DFT results

| Crystal | Symmetry | Functional | Density of states within about 0.2 eV of the Fermi level [states/eV per atom] |
|---|---|---|---|
| MgTi₃N | Pm3̄m, #221 | r2SCAN+SOC | 0.603 |